At the ωB97M-V/SMD//B3LYP-D4 level, the aqueous oxidation of the Si-Sb bond of SiH2(OH)-SbH2 (a cluster model of antimony-doped silicon) by peracetic acid (3 further explicit waters, etchant at 1 mol/L, multistep oxidation) (remark: this method missed its lab check) shows an E_elec(RC) rel. to isolated reactants of -34.3 kJ mol⁻¹, an electronic energy of the first transition state relative to the separated reactants (Sb-O forms and O-O breaks) of 41.7 kJ/mol, an electronic energy of the first intermediate relative to the separated reactants (with the bond whole after the oxidant has split) of -286.5 kJ/mol, an electronic energy ΔE of the second TS (transfer of H) measured from the separated reactants of -275.4 kJ mol⁻¹, an electronic energy of the second intermediate relative to the separated reactants (with the bond whole after the oxidant has split) of -291.7 kJ/mol and an electronic energy of the third transition state relative to the separated reactants (Si-O forms and Si-Sb breaks) of -230.6 kJ/mol.
At the ωB97M-V/SMD//B3LYP-D4 level, the In–O bond-breaking step in the wet etching of In2O3 (modeled by the In(OH)2(H2O)-OIn(OH)2(H2O) cluster) by CH3COOH(aq) (with 3 extra explicit water molecules and 1 M etchant, route where the new group first attaches to the metal) (remark: this method missed its lab check; includes the metal's uptake of water; the metal may hold too few waters; forms with a further bridge, which can be much lower, were left out) shows an E_elec(RC) rel. to isolated reactants of -128.3 kJ mol⁻¹, an electronic energy ΔE of the first TS (formation of the indium-oxygen bond) with the isolated reactants as zero of -120.3 kJ mol⁻¹, a ΔE_el of the intermediate vs. separated reactants (scissile bond intact, new non-aqua ligand on the metal) of -147.4 kJ mol⁻¹, an electronic energy of the second transition state relative to the separated reactants (In-O forms and In-O breaks) of -110.2 kJ/mol and a product complex (PC) electronic energy relative to infinitely separated reactants of -128.8 kJ mol⁻¹.
According to ωB97M-V/SMD//B3LYP-D4, the aqueous cleavage of the In-O bond of In(OH)2(H2O)-OGa(OH)2(H2O) (a cluster model of an oxide of In, Ga, Zn or Sn, such as IGZO or ITO) by F⁻ (with 3 extra explicit water molecules and 1 M etchant, route where the new group first attaches to the metal) (remark: this method missed its lab check; includes the metal's uptake of water; the metal may hold too few waters; forms with a further bridge, which can be much lower, were left out) has an E_elec(RC) rel. to isolated reactants of -109.4 kJ mol⁻¹, an electronic energy ΔE of the first TS (formation of the indium-fluorine bond) with the isolated reactants as zero of -81.4 kJ mol⁻¹, a ΔE_el of the intermediate vs. separated reactants (scissile bond intact, new non-aqua ligand on the metal) of -127.0 kJ mol⁻¹, an electronic energy ΔE of the second TS (rupture of the In–O bond) measured from the separated reactants of -99.5 kJ mol⁻¹ and a product complex (PC) electronic energy relative to infinitely separated reactants of -106.0 kJ mol⁻¹.
At the ωB97M-V/SMD//B3LYP-D4 level, Si–C acid hydrolysis by H3O⁺(aq) in SiC or SiCO modeled as a SiF3-CH(SiH3)2 cluster (3 additional explicit water molecules, 1 M etchant, associative mechanism) (remark: this method missed its lab check; probably too high, as the hydronium must stay beside the bond) shows an E_elec(RC) rel. to isolated reactants of -24.4 kJ mol⁻¹, a ΔE_elec of TS1 (Si–O formation, 2 H transfers) vs. separated reactants of 11.1 kJ mol⁻¹, an electronic energy of the adduct intermediate relative to the separated reactants of -7.7 kJ mol⁻¹, an electronic energy of the second transition state relative to the separated reactants (Si-O forms, Si-C breaks and H transfer) of 114.4 kJ/mol and a product complex (PC) electronic energy relative to infinitely separated reactants of -85.4 kJ mol⁻¹.
At the ωB97M-V/SMD//B3LYP-D4 level, the aqueous cleavage of the Si-Cl bond of Si(SiH3)3-Cl (a cluster model of silicon after a halogen's etch) by water (helped by H3PO4) (3 further explicit waters, etchant at 1 mol/L, associative path) (remark: this method missed its lab check) shows an E_elec(RC) rel. to isolated reactants of -34.4 kJ mol⁻¹, an electronic energy ΔE of the first TS (formation of the silicon-oxygen bond) with the isolated reactants as zero of -29.0 kJ mol⁻¹, an electronic energy of the adduct intermediate relative to the separated reactants of -33.5 kJ mol⁻¹, a relative electronic energy of transition state 2 (Si-Cl scission and H transfer, separated reactants as zero) of -22.9 kJ mol⁻¹ and a product complex (PC) electronic energy relative to infinitely separated reactants of -38.9 kJ mol⁻¹.
According to ωB97M-V/SMD//B3LYP-D4, the attack of H3PO4(aq) that breaks the Si–N bond of Si(NH2)2F-NHSiH3 (a cluster representing silicon nitride) (6 additional explicit water molecules, 1 M etchant, associative mechanism) (remark: this method missed its lab check) has an E_elec(RC) rel. to isolated reactants of -65.2 kJ mol⁻¹, an electronic energy ΔE of the first TS (formation of the silicon-oxygen bond) with the isolated reactants as zero of -52.6 kJ mol⁻¹, an electronic energy of intermediate 1 (adduct) referenced to the infinitely separated reactants of -127.2 kJ mol⁻¹, an electronic energy ΔE of the second TS (transfer of H) measured from the separated reactants of -115.7 kJ mol⁻¹, an electronic energy of the second intermediate (adduct) relative to the isolated reactants of -155.4 kJ mol⁻¹ and a ΔE_el(TS3, Si–O formation) vs. separated reactants of -115.7 kJ mol⁻¹.
At the ωB97M-V/SMD//B3LYP-D4 level, B–O bond breaking by HF2⁻(aq) in the B(OH)F-OSi(OH)3 cluster model of borosilicate glass (3 additional explicit water molecules, 1 M etchant, associative mechanism) (remark: this method missed its lab check) shows an E_elec(RC) rel. to isolated reactants of -55.3 kJ mol⁻¹, an electronic energy ΔE of the first TS (formation of the boron-fluorine bond) with the isolated reactants as zero of -50.9 kJ mol⁻¹, an electronic energy of the adduct intermediate relative to the separated reactants of -97.9 kJ mol⁻¹, an electronic energy of TS2 (B–O bond cleavage and 2 H transfers) relative to separated reactants of -50.3 kJ mol⁻¹ and a product complex (PC) electronic energy relative to infinitely separated reactants of -116.3 kJ mol⁻¹.
At the ωB97M-V/SMD//B3LYP-D4 level, the aqueous cleavage of the Si-Si bond of SiH(OSiH3)(SiH3)-SiH3 (a cluster model of silicon's native oxide) by HF (3 additional explicit water molecules, 1 M etchant, associative mechanism) (remark: this method missed its lab check) shows an E_elec(RC) rel. to isolated reactants of -20.3 kJ mol⁻¹, a ΔE_elec of TS1 (Si–F formation, 2 H transfers) vs. separated reactants of -4.4 kJ mol⁻¹, an electronic energy of the adduct intermediate relative to the separated reactants of -12.1 kJ mol⁻¹, an electronic energy of the second transition state relative to the separated reactants (Si-Si breaks and 2 H transfers) of 37.8 kJ/mol and a product complex (PC) electronic energy relative to infinitely separated reactants of -129.4 kJ mol⁻¹.
At the ωB97M-V/SMD//B3LYP-D4 level, the Zr-O bond-breaking reaction in wet etching of Zr silicate by aqueous HF (cluster model Zr(OH)3-OSi(OH)3) (with 3 extra explicit water molecules and 1 M etchant, route where the new group first attaches to the metal) (remark: this method missed its lab check; includes the metal's uptake of water; the metal may hold too few waters; forms with a further bridge, which can be much lower, were left out) shows an E_elec(RC) rel. to isolated reactants of -133.1 kJ mol⁻¹, an electronic energy ΔE of the first TS (formation of the zirconium-fluorine bond) with the isolated reactants as zero of -105.5 kJ mol⁻¹, a ΔE_elec of Int1 (incoming non-aqua ligand coordinated to the metal, bond not yet cleaved) relative to infinitely separated reactants of -163.2 kJ mol⁻¹, a relative electronic energy of TS2 (2 H transfers, separated reactants as zero) of -108.1 kJ mol⁻¹, a ΔE_el of INT2 vs. separated reactants (scissile bond intact, new non-aqua ligand on the metal) of -127.4 kJ mol⁻¹ and an electronic energy change from the separated reactants to transition state 3 (Zr-O bond dissociation) of -107.9 kJ mol⁻¹.
According to ωB97M-V/SMD//B3LYP-D4, Si–N bond cleavage by aqueous HF2⁻ in the silicon nitride cluster model Si(OH)3-NHSi(OH)3 (3 additional explicit water molecules, 1 M etchant, associative mechanism) (remark: this method missed its lab check) has an E_elec(RC) rel. to isolated reactants of -73.3 kJ mol⁻¹, an electronic energy ΔE of the first TS (formation of the silicon-fluorine bond) with the isolated reactants as zero of -42.5 kJ mol⁻¹, an electronic energy of the adduct intermediate relative to the separated reactants of -106.4 kJ mol⁻¹, an electronic energy ΔE of the second TS (rupture of the Si–N bond) measured from the separated reactants of -89.9 kJ mol⁻¹ and a product complex (PC) electronic energy relative to infinitely separated reactants of -122.0 kJ mol⁻¹.
According to ωB97M-V/SMD//B3LYP-D4, the aqueous cleavage of the Si-N bond of Si(OPO(OH)2)(OH)2-NHSiH3 (a cluster model of nitride in phosphoric acid) by acid hydrolysis with H3O⁺ (3 additional explicit water molecules, 1 M etchant, associative mechanism) (remark: this method missed its lab check) has an E_elec(RC) rel. to isolated reactants of -64.6 kJ mol⁻¹, an electronic energy ΔE of the first TS (formation of the silicon-oxygen bond) with the isolated reactants as zero of -58.4 kJ mol⁻¹, an electronic energy of intermediate 1 (adduct) referenced to the infinitely separated reactants of -83.2 kJ mol⁻¹, an electronic energy ΔE of the second TS (transfer of H) measured from the separated reactants of -70.8 kJ mol⁻¹, an electronic energy of the second intermediate (adduct) relative to the isolated reactants of -91.6 kJ mol⁻¹ and an electronic energy change from the separated reactants to transition state 3 (Si-N bond dissociation) of -58.4 kJ mol⁻¹.
According to ωB97M-V/SMD//B3LYP-D4, Si–O bond cleavage in Si(OSiH3)2F-OSiH3 (SiO2 cluster model) by OH⁻ and N(CH3)4⁺ in aqueous solution (3 more waters included explicitly, 1 mol dm⁻³ etchant with its components already associated, proceeds associatively) (remark: this method missed its lab check) has an E_elec(RC) rel. to isolated reactants of -31.7 kJ mol⁻¹, an electronic energy ΔE of the first TS (formation of the silicon-oxygen bond) with the isolated reactants as zero of -27.0 kJ mol⁻¹, an electronic energy of the adduct intermediate relative to the separated reactants of -120.8 kJ mol⁻¹, an electronic energy ΔE of the second TS (rupture of the Si–O bond) measured from the separated reactants of -70.3 kJ mol⁻¹ and a product complex (PC) electronic energy relative to infinitely separated reactants of -99.3 kJ mol⁻¹.
At the ωB97M-V/SMD//B3LYP-D4 level, the aqueous cleavage of the Si-O bond of Si(CH3)3-OSiH3 (a cluster model of a low-k organosilicate) by water (helped by F⁻) (microsolvated by 3 additional H2O, c(etchant) = 1 mol/L, direct path without an adduct) (remark: this method missed its lab check) shows an E_elec(RC) rel. to isolated reactants of -30.0 kJ mol⁻¹, an electronic energy of the transition state relative to the separated reactants (Si-O forms, Si-O breaks and H transfer) of 53.5 kJ/mol and a product complex (PC) electronic energy relative to infinitely separated reactants of -24.1 kJ mol⁻¹.
At the ωB97M-V/SMD//B3LYP-D4 level, the aqueous cleavage of the Ge-O bond of Ge(OH)F2-OGe(OH)3 (a cluster model of GeO2) by HF (3 further explicit waters, etchant at 1 mol/L, associative path) (remark: this method missed its lab check) shows an E_elec(RC) rel. to isolated reactants of -51.0 kJ mol⁻¹, an electronic energy of TS1 (Ge–F bond formation and H transfer) relative to the separated reactants of -47.9 kJ mol⁻¹, an electronic energy of intermediate 1 (adduct) referenced to the infinitely separated reactants of -95.6 kJ mol⁻¹, an E_el(TS2, Ge–O forming) − E_el(separated reactants) of -67.0 kJ mol⁻¹, an electronic energy of the second intermediate (adduct) relative to the isolated reactants of -91.3 kJ mol⁻¹ and a relative electronic energy of TS3 (H transfer, separated reactants set to zero) of -84.1 kJ mol⁻¹.
According to ωB97M-V/SMD//B3LYP-D4, water attack facilitated by H2SO4(aq) on the SiN_x model cluster Si(OH)3-NHSiH3 with rupture of the Si–N bond (3 more waters included explicitly, 1 mol dm⁻³ etchant with its components already associated, proceeds associatively) (remark: this method missed its lab check) has an E_elec(RC) rel. to isolated reactants of -47.4 kJ mol⁻¹, an electronic energy ΔE of the first TS (formation of the silicon-oxygen bond) with the isolated reactants as zero of -48.8 kJ mol⁻¹, an electronic energy of the adduct intermediate relative to the separated reactants of -65.1 kJ mol⁻¹, a relative electronic energy of transition state 2 (Si-N scission and H transfer, separated reactants as zero) of -38.4 kJ mol⁻¹ and a product complex (PC) electronic energy relative to infinitely separated reactants of -107.2 kJ mol⁻¹.
According to ωB97M-V/SMD//B3LYP-D4, aqueous-phase Si–H scission of Si(OH)2F-H by the HF2⁻ ion (3 additional explicit water molecules, 1 M etchant, associative mechanism) (remark: this method missed its lab check) has an E_elec(RC) rel. to isolated reactants of -56.1 kJ mol⁻¹, an electronic energy ΔE of the first TS (formation of the silicon-fluorine bond) with the isolated reactants as zero of -44.5 kJ mol⁻¹, an electronic energy of the adduct intermediate relative to the separated reactants of -66.6 kJ mol⁻¹, a second-transition-state electronic energy ΔE measured from the isolated reactants (Si–H bond scission accompanied by H transfer) of -6.6 kJ mol⁻¹ and a product complex (PC) electronic energy relative to infinitely separated reactants of -145.8 kJ mol⁻¹.